Simulation summary

Compound	Case	Functional	Remark	Result
bare Ir(111) slab	Pt atom (bonded to 6 C) of intact adsorbed Pt(MeCp)Me3, coverage 0.98 per nm²	RPBE ΔSCF on r2SCAN+rVV10 geometries	its lab check passed, but had no case like this; its calibration, in a metal, may not carry over; a charge-transfer final state, so the main line may lie higher; less sure for a transition metal in a compound	core-level Pt 4f7/2 binding energy (from the Fermi level, calibrated to one measured line) 73.06 eV
(2×2)-O_fcc/Pt(111) at θ_O = 0.25	surface Pt atom (bonded to 9 Pt; 1.3 Å below the surface's top heavy atom; one of 4 alike)	r2SCAN ΔSCF on r2SCAN+rVV10 geometries	-	core-level Pt 4f7/2 binding energy (from the Fermi level, calibrated to one measured line) 70.64 eV; core-level Pt 4f7/2 binding-energy shift (relative to the substrate's own line) -0.42 eV; initial-state part of the Pt 4f7/2 shift (relative to the substrate's own line) -0.59 eV; final-state (screening) part of the Pt 4f7/2 shift (relative to the substrate's own line) 0.17 eV
bare W(110)	Pt atom (in C8H13Pt; bonded to 4 C, and to 4 W of the surface) of reacted Pt(MeCp)Me3 (split into C8H13Pt (on W) and CH3 (on W)), coverage 0.88 per nm²	RPBE ΔSCF on r2SCAN+rVV10 geometries	its lab check passed, but had no case like this; its calibration, in a metal, may not carry over; other products may be lower; less sure for a transition metal in a compound	core-level Pt 4f7/2 binding energy (from the Fermi level, calibrated to one measured line) 72.45 eV
O-precovered Ru(0001) (0.25 ML, hcp sites, 2×2)	Pt atom (in C9H15Pt; bonded to 8 C) of the adsorbed product of the step Pt(MeCp)Me3 → C9H15Pt* + H* (Pt(MeCp)Me3 dissociates at a C-H bond of the ring's methyl), coverage 0.99 per nm²	RPBE ΔSCF on r2SCAN+rVV10 geometries	its lab check passed, but had no case like this; its calibration, in a metal, may not carry over; the product may have lower forms; less sure for a transition metal in a compound	core-level Pt 4f7/2 binding energy (from the Fermi level, calibrated to one measured line) 73.21 eV
bare (001) surface of C54-TiSi₂	Pt atom (in C3H9Pt; bonded to 3 C, and to 2 Si and Ti of the surface) of reacted Pt(MeCp)Me3 (split into C3H9Pt (on Si and Ti) and C6H7 (on Ti)), coverage 0.64 per nm²	PBEsol ΔSCF on r2SCAN+rVV10 geometries	its lab check passed, but had no case like this; the thin slab distorts; the surface is metastable, as it has a lower form; its calibration, in a metal, may not carry over; other products may be lower; less sure for a transition metal in a compound	core-level Pt 4f7/2 binding energy (from the Fermi level, calibrated to one measured line) 72.77 eV